First-principles data

SnSiGeO₆ (No. 1), (001) in-plane biaxial strain of -4.5% by rigid-ion Morse (force field) -> mean atomic volume 14.9 A^3/atom